Computed values

triclinic Lu3LaS4TeSe in P1, no. 1 was studied in SG4, where its energy of mixing from Lu4S4TeSe and La4S4TeSe in the C2/m structure equals 19.15 meV/atom.
tetragonal PdTa in P4/mmm, no. 123 was studied in HSE06 (remark: without LO-TO splitting), where its highest zone-center phonon equals 178 cm-1.
Within HSE06, hexagonal Cu2Ba in P6/mmm, no. 191 is found to have a formation energy of -0.04 eV/atom.
orthorhombic CdMg3O4 in Pmmm, no. 47 (+1.5% [100] uniaxial strain) was studied in HSE06, where its calculated band gap equals 3.37 eV.
tetragonal NiMo in P4/nmm, no. 129 was studied in HISS, where its calculated band gap equals 0.00 eV.
monoclinic Zn2SnMgTe4 in C2/m, no. 12 (constrained to the CdSnZn2Te4 lattice) was studied in PBEsol (remark: without LO-TO splitting), where its highest zone-center phonon equals 205 cm-1.
Within EAM (force field), TiMo7 in P4/mmm (-3% biaxial strain in the (001) plane, other dimensions held) is found to have an energy relative to the unstrained cell of 53.28 meV/atom and a mean in-plane stress, positive in tension of -19.13 GPa.
orthorhombic Cu3La4Ge in Pmm2, no. 25 was studied in PBEsol, where its longest distance from La to its first shell of neighbours equals 3.159 Å.
hexagonal ZnV4C2S in P-6m2, no. 187 was studied in SevenNet-0 (machine-learned potential), where its formation energy equals -0.55 eV/atom.
Within PBEsol, monoclinic RhYLi2O4 in P2/m, no. 10 (remark: doubtful) is found to have a lowest optical phonon at the zone centre (negative if imaginary) of -45.21 cm⁻¹, a mean electronic relative permittivity of 5.679 and a long-wavelength refractive index (mean over directions) of 2.383.
Within MS-B86bl, Na2YSbTe4 in P2/m is found to have a formation energy of -0.94 eV/atom.
Within LDA, orthorhombic Ga3AlAsSb3 in Pmm2, no. 25 is found to have a volume of 26.3 Å³/atom.